DFT results

At the r²SCAN level, CSi3 in C2/m shows a ρ_calc of 2.662 g/cc, an average nearest-neighbor distance ⟨d_NN⟩ of 1.963 Å, an a-axis lattice constant of 11.61 Å, a cell length b of 3.420 Å, a c lattice constant of 6.151 Å and a ∠(a, c) of the conventional cell of 100.3 deg.